Computed values

## Sc2HfAlC [P4/mmm]
r2SCAN meta-GGA results
c-axis resistivity scaling figure of merit (ρ0λ): 17.31 10⁻¹⁶ Ω m²

## Nb2Al [P63/mmc, #194]
DFT (PBEsol) results
c-axis resistivity scaling figure of merit (ρ0λ): 12.11 10⁻¹⁶ Ω m²